DFT results

r²SCAN+D3(BJ) run on gamma-Ba₄Ta₂O₉ (space group P6₃/m), Cd-for-Ta substitution, substituted fraction x = 1/4 finished: net spin magnetic moment per cell = 3 μ_B, highest spin magnetic moment among all atomic sites = 0.611 μ_B
TM run on CsScCdBr₆ (space group P312), neutral Br-site vacancy, calculated in a cell of 27 atoms finished: net spin magnetic moment per cell = 1 μ_B, highest spin magnetic moment among all atomic sites = 0.447 μ_B